B2H6 adsorbed on the clean C54 TiSi2(001) surface (adsorbed without dissociation, 0.64/nm²) was studied in r²SCAN+rVV10 (remark: the thin slab distorts; the surface is metastable, as it has a lower form; at best metastable, as a reacted form is lower in r2SCAN+rVV10), where its slab deformation energy equals 0.13 eV, its deformation energy of the adsorbate equals 0.03 eV, its interaction energy of the strained adsorbate and surface in the distortion/interaction analysis equals -0.82 eV and its nonlocal dispersion component of E_ads equals -0.20 eV. Within optB88-vdW//rev-vdW-DF2, CH2CHCHCH2 adsorbed on Mo(110) (remark: the same calculation in rev-vdW-DF2 missed its lab check) is found to have an adsorbate binding energy (negative = attractive) of -2.67 eV and an E_f (vs. CH4(g), H2(g)) of 2.03 eV. Within rev-vdW-DF2, an adlayer of Me-amd on Al/Sc-terminated Al3Sc(111) (2.03 nm² cell, Me-amd: N,N'-dimethylacetamidinate) (remark: a forced packing, past saturation) is found to have an eΦ at an adsorbate coverage of 4.4 per nm² of 2.32 eV and a mean net charge per adsorbate from Bader analysis, coverage 4.4 per nm² of -0.93 e. the transition state of the gas-phase reaction CoCp(CO) + HOSiH2OSiH2OH → CoH(OSiH2OSiH2OH)Cp(CO) (triplet path; second reactant: a molecular model of a pair of neighbouring silanols; surface modeled: silica) was studied in ωB97X-D3(BJ), where its H-O distance (breaking bond) equals 1.66 angstrom, its H-O Mayer bond order (breaking bond) equals 0.11, its r_Co–H (forming bond) equals 1.46 angstrom, its Mayer bond index for the forming Co-H bond equals 0.70, its r_Co–O (forming bond) equals 2.06 angstrom and its Mayer bond index for the forming Co-O bond equals 0.51. Within RPBE//rev-vdW-DF2, the elementary step *NO → *N + *O on the Si-terminated (110) surface of Mo5Si3 is found to have an activation energy (E_a) relative to the adsorbed reactant state of 0.31 eV. Within optB88-vdW//rev-vdW-DF2, adsorbed atomic F on Si-terminated PtSi(011) (cell with b < a < c) (remark: the same calculation in rev-vdW-DF2 missed its lab check on binding energies) is found to have a Gibbs adsorption energy within the harmonic approximation at 200 °C and 10 Pa of -4.63 eV, a Gibbs adsorption energy within the harmonic approximation at 300 °C and 10 Pa of -4.42 eV and a Gibbs adsorption energy within the harmonic approximation at 400 °C and 10 Pa of -4.21 eV. Within r²SCAN-D4/SMD//B3LYP-D4, the aqueous cleavage of the Si-N bond of SiF-NH at a corner of the cage Si4(NH)6, whose other corners bear H (a cluster model of silicon nitride) by HF with H3O⁺ (3 further explicit waters, etchant at 1 mol/L, its parts already together, associative path) (remark: this method missed its lab check; in ωB97M-V/SMD it lies below a neighboring minimum, so is no barrier from that side) is found to have a G(TS2) − G(separated reactants) for the Si–N bond-breaking step at 25 °C of -82.8 kJ mol⁻¹. The reaction Si-O + HF → Si-F + H-O of one molecule with one Si-O bond in OSG (SiCOH) with a Si-CH2-Si to Si-O-Si ratio of 1:3 (Si32C16O48H32 cell) (after reaction at a typical 1.62 Å bond between the Si under attack (4 O neighbors) and the leaving O (2 Si neighbors, bond angle 144°)) was studied in r²SCAN+rVV10 (remark: the glass is a bond-switching model), where its leaving-group distance d(Si–O_lg) at the attacked Si equals 2.13 angstrom, its distance between the attacked Si and the F of the molecule equals 1.62 angstrom, its distance between the F of the molecule and the transferred H equals 3.14 angstrom and its O···H distance (leaving atom to transferred atom) equals 0.98 angstrom.